Computed values

When the etch step (*Si)(*SiH)2SiH + CF2(g) → (*Si)(*SiH)SiH-CF2-*SiH (CF2 inserting into the Si-Si chain bond) on H-covered Si(110) with one adatom bound to each topmost Si (1.25 nm² cell) is calculated with HSE06-D3(BJ)//r2SCAN+rVV10 (remark: not checked against measurements), the adsorption energy E_ads before reaction (negative = exothermic) is -0.13 eV and the energy of the product state with respect to the non-interacting reactants is -1.50 eV.